DFT results

* Ba1 Bi1 Na1 S3 (P21/m), same cell size and shape as BaAgBiS3: r2SCAN0 calculated lowest direct band-gap energy E_dir 3.075 eV
* La1 Na1 O6 Ti2 (R3): hybrid DFT (HSE06) calculated lowest direct band-gap energy E_dir 3.907 eV, hole effective mass mh* harmonically averaged over directions 2.332 mₑ